First-principles data

| Crystal | Symmetry | Method | Remark | Mixing energy relative to VTe2 and VSe2 in the P-3m1 structure [meV per atom] |
|---|---|---|---|---|
| trigonal ordered VTe0.5Se1.5 | P-3m1, No. 164 | rVV10 | doubtful: the cell and its end members may not have kept one structure | 1.837 |